| Crystal | Symmetry | Functional | Elastic constant C13 [GPa] | Elastic constant C33 [GPa] | Elastic constant C44 [GPa] | Poisson's ratio (Hill average) | Longitudinal speed of sound in a polycrystal [km/s] | Transverse speed of sound in a polycrystal [km/s] |
|---|---|---|---|---|---|---|---|---|
| trigonal RuInTlH<sub>6</sub> | #149 | PBEsol | 18.93 | 52.47 | 15.46 | 0.317 | 3.327 | 1.723 |